{"formula": "Al2Mg10Ba", "sg": "Fmmm", "xc": "DFT (r2SCAN)", "plasma frequency [eV]": 4.38, "rms Fermi velocity [×10⁵ m/s]": 6.91, "resistivity times mean free path [×10⁻¹⁶ Ω m²]": 19.1, "lowest plasma frequency [eV]": 3.59, "highest plasma frequency [eV]": 5.29, "resistivity times mean free path along best axis [×10⁻¹⁶ Ω m²]": 14.6}
{"formula": "Cs2LiScCl6", "sg": "R-3m", "xc": "r²SCAN+rVV10", "electrons per atom (filled shells, Cs 5p)": 6.0, "band centre from the valence band top (filled shells, Cs 5p) [eV]": -5.75, "electrons per atom (filled shells, Sc 3d)": 1.5, "electrons per atom (filled shells, Cl 3p)": 5.6, "band centre from the valence band top (filled shells, Cl 3p) [eV]": -1.24}
{"formula": "Mo2P3", "sg": "P-6m2", "xc": "DFT (r2SCAN)", "mean Bader charge (Mo) [e]": 0.87, "mean Bader charge (P) [e]": -0.58}
{"formula": "ScBa3As3", "sg": "P2_1/c", "xc": "r²SCAN+rVV10", "energy above hull [meV/atom]": 0.0, "cohesive energy [eV/atom]": 4.30, "density [g/cm³]": 4.66}
{"formula": "C8H18N2O4", "sg": "C2/m", "xc": "r²SCAN+rVV10", "electrons per atom (filled shells, N 2p)": 3.7, "band centre from the valence band top (filled shells, N 2p) [eV]": -6.54}
{"formula": "AgMnSrP", "sg": "P4/nmm", "xc": "DFT (r2SCAN)", "plasma frequency [eV]": 1.72, "rms Fermi velocity [×10⁵ m/s]": 2.56, "resistivity times mean free path [×10⁻¹⁶ Ω m²]": 50.9, "lowest plasma frequency [eV]": 1.28, "highest plasma frequency [eV]": 1.90, "resistivity times mean free path along best axis [×10⁻¹⁶ Ω m²]": 45.5}
{"formula": "RuSi", "sg": "Pnma", "xc": "DFT (r2SCAN)", "elastic constant (C11) [GPa]": 431, "elastic constant (C12) [GPa]": 167, "elastic constant (C13) [GPa]": 182, "elastic constant (C22) [GPa]": 303, "elastic constant (C23) [GPa]": 148, "elastic constant (C33) [GPa]": 457}
{"formula": "HgIrP2O8", "sg": "C2/m", "xc": "DFT (r2SCAN)", "site moments (Ir) [μB]": 0.42}
{"formula": "ZnPt5Pd4", "sg": "P4/mmm", "xc": "DFT (r2SCAN)", "mean interband ε2 from 800 to 2500 nm": 52}
{"formula": "Ba3Zn2In4", "sg": "C2/m", "xc": "DFT (r2SCAN)", "elastic constant (C11) [GPa]": 65.5, "elastic constant (C12) [GPa]": 21.6, "elastic constant (C13) [GPa]": 11.0, "elastic constant (C22) [GPa]": 72.6, "elastic constant (C23) [GPa]": 19.0, "elastic constant (C33) [GPa]": 61.9}
{"formula": "IrFe2V", "sg": "P4/mmm", "xc": "DFT (r2SCAN)", "site moments (V) [μB]": -1.64, "site moments (Fe) [μB]": 2.71, "site moments (Ir) [μB]": 0.33}
{"formula": "Ba2AuAl4Ge3", "sg": "P-4m2", "xc": "DFT (r2SCAN)", "unscreened plasma energy of free electrons [eV]": 3.41, "least unscreened plasma energy over polarisations [eV]": 1.50, "lowest plasmon [eV]": 12.54, "sunlight absorbed by an opaque piece [%]": 40, "daylight through a 10 nm film [%]": 23, "width of hyperbolic range [eV]": 0.23}